First-principles data

- bixbyite diindium trioxide (No. 206), Sn$_\text{In}$–Vac$_\text{In}$ pair, charge -1, spin 1/2, on the In site with 6 O at a mean 2.18 Å and the In site with 6 O at a mean 2.19 Å, about C1 symmetry, nucleus: In with 6 O at 2.08 to 2.28 Å, 2.28 Å from the atom with the most spin: r2SCAN on HSE06 geometries (remark: this charge is never the stable one; the isotropic part lacks core polarization) indium-115 isotropic HFC constant -123 MHz, axial hyperfine parameter b for indium-115 (with A∥ = a + 2b) -1.52 MHz
- indium gallium zinc oxide (InGaZnO$_{4}$) (No. 10), N$_\text{O}$–Vac$_\text{O}$ pair, Ga and Zn ordered in rows, charge 0, spin 1/2, on the O site with 2 Ga and 2 Zn at a mean 1.99 Å and the O site with 2 Ga and 2 Zn at a mean 2.03 Å, about C1 symmetry, nucleus: In with 6 O at 2.15 to 2.23 Å, 3.64 Å from the atom with the most spin: r2SCAN on HSE06 geometries (remark: this charge is never the stable one; the isotropic part lacks core polarization) indium-115 isotropic HFC constant 93.4 MHz, axial hyperfine parameter b for indium-115 (with A∥ = a + 2b) 2.01 MHz